Calculated properties

an In vacancy near the interface of HfO2 on In-terminated InAs(001), 3.5 Å into the InAs from interface 2, the lower cation-terminated (001) face of InAs against HfO2, at a site bonded to 4 As; TASK (remark: one site in one model; one charge is only metastable; the defect moves or rebonds away from this site; the same calculation in HSE06 missed its lab check); (+1/0) charge transition level above the VBM of InAs 1.07 eV